DFT results

compound, space group, system, method, remark, result, measured
Co3MnS4, P-43m, -, r2SCAN+U and HSE06, -, vibrational frequency with the highest IR intensity 284 cm-1; intensity of the strongest infrared line 1213 km/mol; summed IR intensity ΣI_IR 1496 km/mol; highest LO frequency of the IR-active modes 360 cm-1, -
MgMn2(BO3)2, R-3, -, r2SCAN+U, -, mean on-site force constant Φ_ii of Mg 165 N/m; mean on-site force constant Φ_ii of Mn 144 N/m; mean on-site force constant Φ_ii of B 605 N/m; mean on-site force constant Φ_ii of O 315 N/m, -
Rb3SbS3, P2_13, at 300 K, r2SCAN+rVV10, -, "lattice heat conductivity 0.38 W/m-K; k_L (no isotope scattering) 0.38 W/m-K; phonon thermal conductivity κ_ph in grains of size 100 nm 0.34 W/m-K; phonon thermal diffusivity 0.32 mm²/s; ρc_v 1.19 MJ/(m³ K); anharmonic linewidth/frequency (heat-capacity-weighted, %) 6.2", -
brownmillerite Ca2Cr2O5, -, at 600 K, r2SCAN+U, -, "a-axis lattice thermal conductivity 2.3 W/m-K; lattice thermal conductivity κ_l in the b direction 2.3 W/m-K; κ_L,c 2.1 W/m-K", -
Ca6HfS8, Fm-3m, at 300 K, r²SCAN, -, "lattice heat conductivity 5.5 W/m-K; k_L (no isotope scattering) 5.5 W/m-K; phonon thermal conductivity κ_ph in grains of size 100 nm 3.6 W/m-K; phonon thermal diffusivity 3.5 mm²/s; ρc_v 1.58 MJ/(m³ K); anharmonic linewidth/frequency (heat-capacity-weighted, %) 0.96", -
sulvanite-type Cu3VTe4, P-43m, -, r2SCAN with spin–orbit coupling, "The undoped crystal's own electrons and holes change the coefficient by 10 μV/K or more up to 10¹⁸ per cm³ at 600 K and up to 10¹⁹ at 900 K, and the second set's often at heavier doping and lower temperature too. Those values hang on the gap, and on giving electrons and holes the same relaxation time. r2SCAN usually makes a gap too narrow. HSE06 gives these bands a gap of 1.00 eV", intrinsic S at 600 K 388 μV/K; intrinsic S at 900 K 281 μV/K, -
AgFeV2O7, P-1, at 300 K, r2SCAN+U, -, cubic anharmonic force as a percentage of the harmonic force at classical thermal displacements 16; 100 × τ_4ph⁻¹/τ_total⁻¹ for heat-carrying modes 26; off-diagonal contribution to lattice thermal conductivity in percent 37, -
MnPtTeO6, P-31c, at 600 K, r2SCAN+U, -, median phonon mean free path for heat conduction 22 nm; median phonon group velocity (heat-carrying modes) 2.8 km/s; median lifetime of heat-carrying phonons 7.4 ps, -
Nd3UO6Cl3, P6_3/m, at 300 K, r²SCAN, -, "median phonon group velocity (heat-carrying modes, minimum-κ direction) 1.5 km/s; median heat-carrier lifetime in the least thermally conductive direction 6.7 ps", -
CsCd4P3, P4/mmm, at 300 K, r2SCAN+rVV10, -, "median phonon group velocity (heat-carrying modes, minimum-κ direction) 1.1 km/s; median heat-carrier lifetime in the least thermally conductive direction 17 ps", -
Ba3Mn2ScO9, P63/mmc, at 600 K, r2SCAN+U, -, frequency below which phonons contribute 50% of κ_L 55 cm-1; frequency below which phonons contribute 90% of κ_L 198 cm-1, -
HfGeTe, P4/nmm, -, r2SCAN+rVV10, without LO-TO splitting, ω_max(Γ) 214 cm-1, -
Bi12MnO20, C2, -, r2SCAN+U, -, phonon cutoff frequency 710 cm-1; highest Γ-point LO phonon wavenumber 710 cm-1; phonon band center 265 cm-1; Debye temperature θ_D from the average phonon frequency 508 K; width of the largest phonon bandgap 40 cm-1; zero-point energy correction 49.2 meV per atom, -
SrLaAsSe, R3m, at 300 K, r2SCAN+rVV10, -, "lattice heat conductivity 9.0 W/m-K; k_L (no isotope scattering) 9.2 W/m-K; phonon thermal conductivity κ_ph in grains of size 100 nm 6.0 W/m-K; phonon thermal diffusivity 6.8 mm²/s; ρc_v 1.33 MJ/(m³ K); anharmonic linewidth/frequency (heat-capacity-weighted, %) 0.59", -
Y2MgPtO6, P2_1/c, -, HSE, -, clamped-ion dielectric permittivity ε(∞) 4.43; index of refraction 2.10; linear birefringence 0.048; reflectivity below the band gap 0.127; α_el 14.6 Å³ per formula unit, -
Hg2As3Br, C2/c, -, r2SCAN+rVV10, -, mean on-site force constant Φ_ii of Hg 87 N/m; mean on-site force constant Φ_ii of As 167 N/m; mean on-site force constant Φ_ii of Br 29 N/m, -
half-Heusler DyAuPb, -, -, r2SCAN with spin–orbit coupling, "The undoped crystal's own electrons and holes change the coefficient by 10 μV/K or more up to 10²⁰ per cm³ at 300 K, up to 10²⁰ at 600 K and up to 10²⁰ at 900 K, and the second set's often at heavier doping and lower temperature too. Those values, of which some even have their sign reversed, hang on the overlap, and on giving electrons and holes the same relaxation time. r2SCAN can close a real gap. In the DFT code and without spin-orbit coupling, HSE06 gives these bands no gap", σ/τ at zero doping and T = 300 K 9.8 ×10¹⁸ per Ω m s; σ/τ at zero doping and T = 600 K 14 ×10¹⁸ per Ω m s; σ/τ at zero doping and T = 900 K 19 ×10¹⁸ per Ω m s, -
Sr3Mn2RhO9, P-3m1, -, r2SCAN+U, has imaginary modes; without LO-TO splitting, ω_max(Γ) 696 cm-1, -
Cu2InBS4, I-4, at 300 K, r²SCAN, -, cubic anharmonic force as a percentage of the harmonic force at classical thermal displacements 18; 100 × τ_4ph⁻¹/τ_total⁻¹ for heat-carrying modes 14; off-diagonal contribution to lattice thermal conductivity in percent 3, -
rock-salt EuTe, -, -, r2SCAN+rVV10, -, phonon band center 90 cm-1; Debye temperature θ_D from the average phonon frequency 173 K; width of the largest phonon bandgap 0 cm-1; zero-point energy correction 16.8 meV per atom; c_v at 298 K 0.175 J g⁻¹ K⁻¹, "Debye temperature 134 K (NaCl type, diffraction, from X-ray Debye-Waller factors)"
Ag2AlBS4, I-4, at 300 K, r²SCAN, -, median phonon mean free path for heat conduction 5.0 nm; median phonon group velocity (heat-carrying modes) 1.6 km/s; median lifetime of heat-carrying phonons 4.6 ps, -
C15 LaRh2, Fd-3m, -, r²SCAN, -, phonon cutoff energy 29 meV, -
InGeNbO6, P4_2nm, at 300 K, r²SCAN, -, cubic anharmonic force as a percentage of the harmonic force at classical thermal displacements 13; 100 × τ_4ph⁻¹/τ_total⁻¹ for heat-carrying modes 4; off-diagonal contribution to lattice thermal conductivity in percent 6, -
CuPt-ordered InGaAs2, R3m, electrons, HSE06 with spin–orbit coupling, -, Seebeck coefficient S at T = 900 K and doping concentration 1e+18 cm⁻³ -208 μV/K; Seebeck coefficient S at T = 900 K and doping concentration 1e+19 cm⁻³ -122 μV/K, -